Simulation summary

Sr2FeTaO6 (P21/c, #14); r²SCAN+U; formation energy: -3.02 eV per atom
BaTiTe3 (Pnma, #62); r²SCAN+rVV10; formation energy: -1.30 eV per atom
HoHg2 (P6/mmm, #191); PBE; formation energy: -0.40 eV per atom
CsAu4Sb2 (Pbam, #55); r²SCAN+rVV10; formation energy: -0.20 eV per atom
Y5Ni2Te2 (Cmcm, #63); PBE; formation energy: -0.83 eV per atom
Pt2IrO4 (P42/mmc, #131); r2SCAN; formation energy: -0.59 eV per atom
KAg2Bi (Cmmm, #65); r2SCAN; formation energy: -0.07 eV per atom
Li4Ti3O8 (C2, #5); r2SCAN; formation energy: -2.92 eV per atom